Calculations on an O atom (bonded to 2 In and 2 Zn at 1.96 to 2.18 Å) in amorphous indium-zinc oxide (1:1 In:Zn) (pristine structure from quench run 6) with LAK on r2SCAN geometries (remark: such values missed their lab check; a learned potential made the glass) yield an electric quadrupole coupling constant C_Q of the O-17 nucleus of 1.89 MHz.

Calculations on an O atom (bonded to 3 In and 1 Ga; 3.44 Å from the defect) at an O vacancy (charge +2; the missing O was bonded to 3 In and 1 Ga; nearest metals In at 1.9 Å, In at 2.2 Å, Ga at 2.4 Å, In at 2.6 Å and In at 3.3 Å) in amorphous indium-gallium oxide (3:1 In:Ga) with r2SCAN (remark: such values missed their lab check; a learned potential made the glass) yield an electric quadrupole coupling constant C_Q of the O-17 nucleus of 2.63 MHz and an electric field gradient asymmetry parameter of 0.77.